Relaxed structures from a DFT study of Na on Zn's site at the Se core of the 30° Shockley partial in ZnSe (F-43m)

They can include metastable forms and reference structures, such as a clean host or a free molecule. Learned potentials proposed many of the starting structures, and made any amorphous part.

The defect in the dipole's cell (NaSe288Zn287, net moment 1 μB), relaxed in r2SCAN:
576
Lattice="21.4935 -19.6491 0.9503 20.2659 19.6491 -1.1305 0 0 16.0278" pbc="T T T"
Se 10.991 9.411 -0.539
Zn 13.325 10.177 -0.452
Zn 27.235 10.253 -0.517
Se 27.235 12.68 -0.478
Se 22.665 6.134 -0.35
Zn 17.985 6.917 -0.351
Zn 24.953 6.975 -0.411
Se 17.987 9.38 -0.382
Se 24.935 9.413 -0.429
Zn 20.296 10.203 -0.377
Se 13.355 12.661 -0.44
Se 20.312 12.658 -0.355
Zn 15.685 13.457 -0.367
Zn 22.625 13.492 -0.383
Zn 22.728 3.689 -0.266
Se 22.659 15.94 -0.315
Zn 18.074 16.755 -0.272
Se 13.625 2.692 -0.176
Se 20.45 2.856 -0.241
Zn 15.823 3.627 -0.239
Se 25.25 -0.421 -0.064
Zn 20.626 0.412 -0.069
Zn 27.492 0.468 -0.088
Se 11.568 -0.593 -0.001
Se 18.356 -0.426 -0.042
Se 23.122 -3.681 0.101
Zn 18.465 -2.869 0.107
Zn 25.428 -2.878 0.123
Zn 13.817 0.316 0.06
Se 16.186 -3.715 0.181
Se 30.203 -3.62 0.231
Zn 30.185 -6.126 0.318
Se 13.939 -7.01 0.37
Zn 11.601 -2.967 0.365
Zn 9.291 -6.173 0.553
Se 9.292 -3.759 0.628
Zn 32.556 -2.917 0.571
Se 37.232 -3.724 0.657
Zn 4.713 -2.866 0.764
Se 39.687 -0.432 0.799
Se 4.771 -0.421 0.884
Se 32.768 -0.418 0.852
Zn 9.461 0.324 0.912
Zn 37.411 0.41 0.852
Zn 2.514 0.429 0.954
Se 37.572 2.858 1.057
Se 9.837 2.782 1.226
Zn 5.066 3.684 1.19
Zn 33.079 3.791 1.202
Se 33.064 6.205 1.274
Zn 7.517 6.892 1.343
Zn 30.742 0.669 1.402
Se 30.752 3.034 1.453
Se 12.161 6.029 1.495
Zn 28.41 7.03 1.461
Se 28.407 9.452 1.474
Zn 26.089 13.514 1.539
Zn 12.244 3.51 1.601
Se 26.132 6.162 1.59
Zn 14.475 6.862 1.586
Se 14.488 9.35 1.56
Se 21.469 9.398 1.625
Zn 16.804 10.171 1.615
Zn 23.772 10.231 1.582
Se 16.836 12.641 1.636
Se 23.779 12.673 1.609
Se 23.906 2.861 1.749
Zn 26.163 3.729 1.665
Se 19.192 6.123 1.66
Zn 21.488 6.949 1.652
Zn 19.157 13.467 1.653
Se 19.208 15.926 1.723
Zn 21.533 16.771 1.701
Se 17.03 2.837 1.782
Zn 19.301 3.672 1.773
Se 28.709 -0.404 1.941
Zn 24.073 0.419 1.925
Se 21.8 -0.419 1.951
Zn 17.195 0.393 1.956
Se 24.208 -16.769 2.1
Zn 19.629 -15.948 2.126
Se 19.64 -3.688 2.12
Se 26.639 -3.669 2.147
Zn 21.936 -2.869 2.095
Se 14.952 -0.494 2.067
Se 19.696 -13.498 2.204
Se 26.647 -13.5 2.199
Zn 22.02 -12.672 2.175
Se 22.038 -10.215 2.205
Zn 24.36 -9.405 2.21
Se 24.353 -6.941 2.188
Zn 19.695 -6.135 2.19
Zn 26.673 -6.145 2.229
Zn 15.018 -2.921 2.197
Zn 28.961 -2.892 2.191
Zn 15.124 -12.656 2.297
Se 29.012 -10.261 2.294
Se 15.109 -10.228 2.348
Zn 17.418 -9.4 2.256
Se 17.393 -6.96 2.251
Se 31.348 -6.94 2.345
Zn 31.328 -9.431 2.394
Zn 12.765 -6.186 2.372
Se 12.745 -3.774 2.36
Zn 10.459 -9.398 2.49
Se 10.448 -6.977 2.543
Zn 33.689 -6.185 2.508
Se 33.734 -3.7 2.577
Zn 8.154 -2.811 2.622
Se 5.848 -3.706 2.74
Zn 36.088 -2.909 2.664
Se 36.233 -0.441 2.843
Zn 6.048 0.375 2.847
Zn 40.846 0.414 2.818
Se 1.364 -0.42 2.948
Se 8.273 -0.441 2.854
Zn 33.991 0.459 2.878
Zn 36.47 3.711 3.073
Se 6.266 2.844 3.154
Se 34.145 2.885 3.184
Zn 8.681 3.497 3.267
Se 8.671 6.028 3.349
Zn 31.91 7.023 3.295
Se 10.999 9.363 3.448
Zn 29.556 3.83 3.473
Se 29.59 6.236 3.451
Zn 10.995 6.864 3.472
Zn 27.24 10.264 3.489
Se 27.242 12.692 3.528
Se 15.686 6.097 3.614
Zn 24.957 6.981 3.598
Se 17.985 9.378 3.623
Se 24.941 9.419 3.579
Zn 13.325 10.164 3.552
Zn 20.296 10.204 3.629
Se 13.352 12.647 3.564
Zn 15.682 13.45 3.639
Zn 22.63 13.497 3.62
Se 13.454 2.787 3.68
Se 27.338 2.894 3.674
Zn 15.746 3.631 3.716
Se 22.669 6.137 3.659
Zn 17.995 6.915 3.654
Se 20.315 12.66 3.651
Se 22.674 15.947 3.689
Zn 18.073 16.75 3.735
Se 20.473 2.852 3.789
Zn 22.746 3.693 3.752
Se 11.478 -0.53 3.855
Se 25.252 -0.419 3.947
Zn 20.631 0.406 3.947
Zn 27.494 0.47 3.92
Se 18.358 -0.429 3.981
Zn 13.684 0.328 4.017
Se 20.748 -16.782 4.123
Zn 23.077 -15.944 4.103
Se 23.123 -3.68 4.111
Zn 18.466 -2.872 4.121
Zn 25.429 -2.877 4.131
Se 23.161 -13.487 4.174
Zn 18.561 -12.669 4.216
Zn 25.495 -12.674 4.19
Se 25.52 -10.208 4.218
Zn 20.881 -9.4 4.211
Se 20.864 -6.948 4.196
Se 27.861 -6.935 4.244
Zn 23.174 -6.138 4.185
Se 16.183 -3.714 4.211
Se 30.203 -3.618 4.237
Se 16.243 -13.498 4.291
Se 18.567 -10.223 4.254
Zn 27.854 -9.419 4.274
Zn 16.227 -6.148 4.263
Zn 30.183 -6.123 4.327
Zn 13.948 -9.407 4.36
Se 13.927 -6.98 4.375
Zn 11.579 -2.857 4.363
Se 11.628 -10.204 4.477
Zn 9.288 -6.124 4.559
Se 9.276 -3.71 4.619
Zn 32.556 -2.917 4.578
Se 37.23 -3.729 4.664
Zn 4.729 -2.849 4.754
Se 39.685 -0.436 4.811
Se 4.822 -0.399 4.858
Se 32.769 -0.418 4.86
Zn 2.549 0.429 4.946
Zn 37.409 0.407 4.861
Se 37.569 2.855 5.063
Zn 5.104 3.692 5.133
Zn 33.081 3.796 5.21
Se 33.065 6.211 5.281
Zn 7.509 6.919 5.311
Zn 30.745 0.673 5.41
Se 9.894 2.783 5.359
Se 30.754 3.038 5.461
Se 12.177 6.094 5.517
Zn 28.412 7.036 5.468
Se 28.409 9.459 5.481
Zn 26.093 13.522 5.54
Zn 12.21 3.616 5.591
Se 26.134 6.165 5.597
Zn 14.5 6.893 5.606
Se 14.497 9.37 5.57
Se 21.468 9.398 5.631
Zn 16.815 10.18 5.624
Zn 23.772 10.235 5.588
Se 16.842 12.648 5.642
Se 23.782 12.68 5.615
Zn 10.261 0.312 5.712
Se 16.965 2.846 5.748
Zn 26.17 3.731 5.675
Se 19.185 6.122 5.67
Zn 21.485 6.947 5.659
Zn 19.163 13.472 5.659
Se 19.216 15.931 5.729
Zn 21.541 16.776 5.703
Se 23.915 2.859 5.763
Zn 19.256 3.669 5.763
Se 28.712 -0.4 5.948
Zn 24.071 0.417 5.936
Se 14.897 -0.435 6.035
Se 21.797 -0.422 5.967
Zn 17.164 0.402 5.957
Se 24.239 -16.765 6.087
Zn 19.622 -15.948 6.13
Se 19.639 -3.689 6.134
Zn 21.936 -2.871 6.106
Se 19.695 -13.499 6.21
Se 26.648 -13.49 6.187
Zn 22.017 -12.668 6.179
Se 22.038 -10.213 6.212
Zn 24.358 -9.4 6.216
Se 24.354 -6.937 6.195
Zn 19.696 -6.136 6.201
Zn 26.673 -6.141 6.232
Se 26.641 -3.666 6.153
Zn 14.996 -2.87 6.197
Zn 28.962 -2.887 6.196
Zn 15.122 -12.642 6.306
Se 29.011 -10.244 6.282
Zn 17.418 -9.399 6.266
Se 17.392 -6.96 6.264
Se 31.351 -6.952 6.344
Se 15.104 -10.211 6.357
Zn 31.339 -9.449 6.385
Zn 12.758 -6.147 6.379
Se 12.721 -3.725 6.354
Zn 10.46 -9.386 6.493
Se 10.448 -6.962 6.54
Zn 33.689 -6.189 6.513
Se 33.735 -3.704 6.582
Zn 8.165 -2.845 6.649
Se 5.849 -3.689 6.744
Zn 36.089 -2.912 6.671
Zn 40.861 0.412 6.818
Se 1.385 -0.414 6.943
Se 8.214 -0.413 6.875
Se 36.233 -0.443 6.851
Zn 5.972 0.47 6.852
Zn 33.992 0.46 6.884
Se 6.253 2.905 7.146
Zn 36.472 3.711 7.079
Se 34.147 2.886 7.191
Zn 8.653 3.661 7.269
Se 8.653 6.134 7.341
Zn 31.912 7.031 7.302
Zn 29.558 3.833 7.481
Se 29.592 6.241 7.458
Zn 11 6.895 7.509
Se 11.002 9.388 7.457
Zn 27.238 10.265 7.495
Se 27.238 12.697 7.533
Se 13.442 2.839 7.624
Se 15.686 6.112 7.631
Zn 24.954 6.98 7.604
Se 17.987 9.383 7.633
Se 24.939 9.419 7.585
Zn 13.33 10.175 7.569
Zn 20.298 10.207 7.637
Se 13.356 12.656 7.572
Zn 15.687 13.454 7.647
Zn 22.632 13.501 7.627
Se 27.342 2.895 7.684
Zn 15.749 3.649 7.726
Se 22.666 6.135 7.665
Zn 17.997 6.921 7.668
Se 20.318 12.663 7.658
Se 22.676 15.951 7.696
Zn 18.078 16.753 7.74
Se 20.451 2.851 7.776
Zn 22.73 3.689 7.752
Zn 27.497 0.471 7.928
Se 11.464 -0.446 7.951
Se 18.321 -0.423 7.986
Se 25.256 -0.421 7.954
Zn 13.708 0.417 8.012
Zn 20.602 0.405 7.952
Se 20.75 -16.783 8.119
Zn 23.077 -15.943 8.081
Se 23.128 -3.683 8.12
Zn 18.452 -2.866 8.126
Zn 25.433 -2.878 8.14
Se 23.163 -13.486 8.174
Zn 18.565 -12.671 8.223
Zn 25.496 -12.67 8.186
Se 25.522 -10.205 8.22
Zn 20.886 -9.403 8.22
Se 20.869 -6.951 8.203
Se 27.861 -6.928 8.245
Zn 23.179 -6.14 8.195
Se 16.162 -3.697 8.204
Se 30.204 -3.615 8.24
Se 16.246 -13.498 8.292
Se 18.572 -10.226 8.26
Zn 27.852 -9.41 8.27
Zn 16.218 -6.134 8.265
Zn 30.185 -6.12 8.322
Zn 11.547 -2.839 8.339
Zn 13.941 -9.379 8.368
Se 13.911 -6.946 8.387
Se 11.627 -10.194 8.481
Zn 9.291 -6.146 8.56
Se 9.276 -3.722 8.632
Zn 32.558 -2.915 8.582
Se 37.234 -3.726 8.671
Zn 4.73 -2.845 8.76
Se 39.693 -0.433 8.812
Se 4.832 -0.392 8.87
Se 32.769 -0.417 8.865
Zn 9.412 0.424 8.941
Zn 37.415 0.409 8.865
Zn 2.549 0.427 8.956
Se 37.576 2.856 9.068
Zn 5.038 3.711 9.116
Zn 33.082 3.795 9.215
Se 9.777 2.846 9.3
Se 33.066 6.21 9.285
Zn 7.489 6.962 9.331
Zn 30.745 0.673 9.416
Se 30.755 3.037 9.468
Se 12.15 6.059 9.528
Zn 28.411 7.037 9.474
Se 28.409 9.46 9.486
Zn 12.194 3.545 9.603
Se 26.133 6.165 9.603
Zn 14.47 6.874 9.628
Se 14.489 9.36 9.581
Se 21.468 9.397 9.638
Zn 16.808 10.175 9.635
Zn 23.771 10.233 9.595
Se 23.779 12.678 9.622
Zn 26.089 13.516 9.552
Se 16.971 2.842 9.737
Zn 26.163 3.731 9.679
Se 19.185 6.119 9.678
Zn 21.482 6.946 9.667
Se 16.84 12.645 9.65
Zn 19.161 13.471 9.666
Se 19.215 15.93 9.736
Zn 21.54 16.775 9.712
Se 23.905 2.86 9.764
Zn 19.257 3.664 9.763
Zn 24.069 0.417 9.937
Se 14.828 -0.444 10.046
Se 21.795 -0.422 9.96
Se 28.713 -0.403 9.956
Zn 17.109 0.398 9.969
Se 24.199 -16.765 10.08
Zn 19.633 -15.95 10.136
Se 19.638 -3.689 10.13
Zn 21.934 -2.871 10.109
Se 19.701 -13.501 10.216
Se 26.638 -13.477 10.191
Zn 22.024 -12.673 10.187
Se 22.044 -10.217 10.22
Zn 24.366 -9.406 10.227
Se 24.359 -6.942 10.204
Zn 19.697 -6.136 10.203
Zn 26.677 -6.145 10.242
Se 26.644 -3.669 10.162
Zn 14.978 -2.874 10.2
Zn 28.965 -2.891 10.204
Zn 15.124 -12.648 10.306
Se 15.109 -10.218 10.346
Se 29.004 -10.21 10.287
Zn 17.421 -9.398 10.268
Se 17.393 -6.959 10.257
Se 31.35 -6.926 10.346
Zn 31.332 -9.413 10.385
Zn 12.738 -6.097 10.393
Se 12.672 -3.658 10.38
Zn 10.462 -9.385 10.501
Zn 33.692 -6.178 10.52
Se 10.444 -6.959 10.551
Se 33.737 -3.694 10.588
Zn 8.168 -2.896 10.672
Zn 36.091 -2.906 10.676
Se 5.842 -3.694 10.754
Zn 40.86 0.414 10.825
Se 8.246 -0.457 10.865
Se 1.384 -0.416 10.95
Se 36.235 -0.438 10.855
Zn 5.981 0.434 10.894
Zn 33.992 0.461 10.89
Se 6.141 2.884 11.119
Zn 36.474 3.711 11.084
Se 34.149 2.887 11.197
Zn 8.484 3.682 11.218
Se 8.64 6.152 11.331
Zn 31.91 7.022 11.306
Se 10.992 9.426 11.446
Zn 29.554 3.829 11.486
Se 29.589 6.236 11.463
Zn 10.999 6.936 11.514
Zn 27.235 10.256 11.502
Se 27.232 12.686 11.543
Se 13.438 2.79 11.577
Se 15.678 6.093 11.637
Zn 24.952 6.976 11.61
Se 17.986 9.377 11.639
Se 24.936 9.415 11.592
Zn 13.327 10.184 11.576
Zn 20.295 10.203 11.643
Se 13.357 12.666 11.578
Zn 22.629 13.496 11.636
Se 27.337 2.892 11.687
Zn 15.697 3.614 11.698
Se 22.664 6.133 11.672
Zn 17.979 6.911 11.672
Se 20.315 12.66 11.665
Zn 15.687 13.46 11.653
Se 22.67 15.946 11.705
Zn 18.076 16.756 11.746
Se 20.447 2.852 11.782
Zn 22.725 3.688 11.758
Zn 20.608 0.407 11.943
Zn 27.493 0.468 11.934
Se 18.332 -0.424 11.965
Se 25.253 -0.422 11.958
Zn 13.645 0.424 12.045
Se 20.754 -16.782 12.132
Zn 23.084 -15.945 12.105
Se 23.125 -3.683 12.124
Zn 18.451 -2.867 12.122
Zn 25.431 -2.88 12.146
Se 23.166 -13.489 12.187
Zn 18.566 -12.671 12.229
Zn 25.501 -12.679 12.207
Se 25.527 -10.211 12.235
Zn 20.886 -9.404 12.226
Se 20.867 -6.951 12.207
Zn 23.178 -6.141 12.201
Se 16.167 -3.708 12.19
Se 16.246 -13.498 12.296
Se 18.571 -10.225 12.264
Zn 27.857 -9.412 12.296
Se 27.863 -6.929 12.261
Zn 16.223 -6.143 12.262
Zn 30.188 -6.121 12.339
Se 30.205 -3.616 12.251
Zn 13.946 -9.405 12.355
Se 13.922 -6.977 12.356
Se 11.627 -10.205 12.485
Zn 11.571 -2.916 12.475
Zn 9.285 -6.163 12.579
Zn 32.558 -2.914 12.591
Se 9.27 -3.742 12.662
Se 37.234 -3.721 12.677
Zn 4.724 -2.855 12.782
Se 11.538 -0.538 12.831
Se 39.689 -0.431 12.817
Se 4.819 -0.404 12.893
Se 32.769 -0.416 12.872
Zn 9.286 0.405 12.922
Zn 37.412 0.41 12.871
Zn 2.541 0.427 12.966
Se 37.575 2.858 13.076
Se 9.47 2.782 13.199
Zn 5.067 3.686 13.175
Zn 33.081 3.793 13.222
Se 33.064 6.207 13.292
Zn 30.743 0.671 13.422
Zn 7.504 6.928 13.352
Se 30.753 3.035 13.473
Se 12.155 6.196 13.507
Zn 28.408 7.027 13.481
Se 28.403 9.448 13.493
Se 26.13 6.159 13.609
Zn 14.456 6.911 13.613
Se 14.509 9.395 13.584
Se 21.464 9.394 13.645
Zn 16.821 10.194 13.639
Zn 23.768 10.227 13.603
Se 23.773 12.671 13.631
Zn 26.084 13.505 13.563
Se 16.957 2.846 13.744
Zn 26.161 3.726 13.685
Se 19.183 6.119 13.682
Zn 21.48 6.944 13.673
Se 16.846 12.659 13.656
Zn 19.165 13.477 13.673
Se 19.212 15.934 13.742
Zn 21.536 16.776 13.721
Se 23.904 2.858 13.768
Na 12.017 3.452 13.811
Zn 19.242 3.664 13.767
Zn 24.066 0.415 13.941
Se 14.934 -0.457 14.029
Se 21.791 -0.42 13.963
Se 28.711 -0.404 13.962
Zn 17.179 0.407 13.968
Se 24.209 -16.769 14.107
Zn 19.632 -15.949 14.146
Se 19.635 -3.688 14.131
Zn 21.931 -2.869 14.112
Se 19.699 -13.499 14.224
Se 26.646 -13.498 14.21
Zn 22.024 -12.674 14.197
Se 22.043 -10.217 14.228
Zn 24.366 -9.408 14.237
Se 24.357 -6.943 14.212
Zn 19.694 -6.135 14.207
Se 26.642 -3.671 14.17
Zn 15.012 -2.885 14.205
Zn 28.963 -2.892 14.213
Zn 15.123 -12.65 14.311
Se 29.011 -10.234 14.308
Zn 17.417 -9.401 14.272
Se 17.391 -6.961 14.261
Zn 26.676 -6.147 14.255
Se 15.105 -10.221 14.351
Zn 31.34 -9.435 14.406
Se 31.351 -6.939 14.361
Zn 12.779 -6.231 14.399
Se 12.769 -3.827 14.395
Zn 10.457 -9.409 14.508
Zn 33.691 -6.181 14.529
Se 10.45 -6.99 14.557
Se 33.736 -3.696 14.597
Zn 8.153 -2.887 14.702
Zn 36.09 -2.907 14.685
Se 5.834 -3.711 14.768
Zn 40.851 0.414 14.832
Se 8.181 -0.463 14.898
Se 36.234 -0.438 14.862
Zn 5.946 0.416 14.941
Zn 33.991 0.46 14.898
Se 1.372 -0.415 14.957
Zn 36.472 3.712 15.092
Se 6.163 2.864 15.203
Se 34.147 2.885 15.204
Zn 8.542 3.606 15.268
Zn 31.908 7.017 15.316
Se 8.654 6.097 15.361
Zn 29.554 3.826 15.493
Se 29.588 6.232 15.471
Zn 11.005 6.917 15.483
Se 15.686 6.095 15.629
Se 27.336 2.891 15.694
Se 20.752 -16.782 16.143
Zn 23.084 -15.947 16.123
Se 23.166 -13.49 16.197
Zn 18.563 -12.67 16.236
Zn 25.505 -12.687 16.218
Se 25.527 -10.217 16.243
Zn 20.882 -9.402 16.231
Se 20.863 -6.949 16.213
Zn 23.174 -6.139 16.206
Se 16.243 -13.497 16.304
Se 18.567 -10.224 16.272
Zn 27.861 -9.427 16.308
Se 27.863 -6.941 16.27
Zn 16.229 -6.15 16.274
Zn 13.952 -9.432 16.379
Se 11.626 -10.211 16.497
